formula, case, functional, remark, result
slab of Si(111) whose top-layer atoms are each capped with one H, "etch step (*Si)3Si(CH3) + HF(g) → (*Si)2SiF(CH3) + *SiH (HF breaking the Si-Si back bond), supercell cross-section 1.15 nm²", transition-state theory on rev-vdW-DF2//r²SCAN+rVV10, r2SCAN+rVV10 missed its lab check on barriers; a lower path may exist, "log10 of the rate of crossing the barrier in s⁻¹ (from the gas at 1 Torr, per free site, 25 °C) -24.9; log10 of the rate of crossing the barrier in s⁻¹ (from the gas at 1 Torr, per free site, 250 °C) -12.9; log10 of the rate of crossing the barrier in s⁻¹ (from the gas at 1 Torr, per free site, 600 °C) -6.5; log10 of the rate constant of crossing the barrier in s⁻¹ (from the adsorbed state, 25 °C) -18.7"
H/Ge(100)-(2×1) with H-Ge-Ge-H dimers, "etch step (*Ge)2(*GeH)Ge• + COF2(g) → (*Ge)2(*GeH)GeF + COF(g) (the dangling bond taking F from COF2), supercell cross-section 1.28 nm²", transition-state theory on rev-vdW-DF2//r²SCAN+rVV10, r2SCAN+rVV10 missed its lab check on barriers; semilocal DFT tends to lower or remove radicals' barriers, "log10 of the rate of crossing the barrier in s⁻¹ (from the gas at 1 Torr, per free site, 25 °C) -11.7; log10 of the rate of crossing the barrier in s⁻¹ (from the gas at 1 Torr, per free site, 250 °C) -5.5; log10 of the rate of crossing the barrier in s⁻¹ (from the gas at 1 Torr, per free site, 600 °C) -1.9; log10 of the rate constant of crossing the barrier in s⁻¹ (from the adsorbed state, 25 °C) -4.0; log10 of the rate constant of crossing the barrier in s⁻¹ (from the adsorbed state, 250 °C) 3.1"
(101)-oriented alpha-cristobalite SiO2 with a silanol number of 4.9 OH/nm2 (all single silanols), "reaction O-Si(OH)(OEt)2* + H2O → O-Si(OH)2(OEt)* + EtOH (co-reactant's ligand exchange; following O-H* + Si(OEt)4 → O-Si(OEt)3* + EtOH and then O-Si(OEt)3* + H2O → O-Si(OH)(OEt)2* + EtOH; the grafted Si is bonded to one O of the surface), slab area 1.63 nm² per cell", transition-state theory on rev-vdW-DF2//r²SCAN+rVV10, r2SCAN+rVV10 missed its lab check on barriers; a higher saddle may lie on the way, "log10 of the rate of crossing the barrier in s⁻¹ (from the gas at 1 Torr, per free site, 100 °C) -4.7; log10 of the rate of crossing the barrier in s⁻¹ (from the gas at 1 Torr, per free site, 200 °C) -3.5; log10 of the rate of crossing the barrier in s⁻¹ (from the gas at 1 Torr, per free site, 300 °C) -2.7; log10 of the rate of crossing the barrier in s⁻¹ (from the gas at 1 Torr, per free site, 400 °C) -2.2; log10 of the rate constant of crossing the barrier in s⁻¹ (from the adsorbed state, 100 °C) -2.8; log10 of the rate constant of crossing the barrier in s⁻¹ (from the adsorbed state, 200 °C) 0.2"
bare (110) facet of InP, "etch step CF4(g) → CF3 (on 1 P) + F (on 1 In) (CF4 breaking its C-F bond), 1.47 nm^2 surface supercell", transition-state theory on rev-vdW-DF2//r²SCAN+rVV10, not checked against measurements, "log10 of the rate of crossing the barrier in s⁻¹ (from the gas at 1 Torr, per free site, 25 °C) -30.9; log10 of the rate of crossing the barrier in s⁻¹ (from the gas at 1 Torr, per free site, 250 °C) -16.4; log10 of the rate of crossing the barrier in s⁻¹ (from the gas at 1 Torr, per free site, 600 °C) -8.4; log10 of the rate constant of crossing the barrier in s⁻¹ (from the adsorbed state, 25 °C) -23.2; log10 of the rate constant of crossing the barrier in s⁻¹ (from the adsorbed state, 250 °C) -7.9"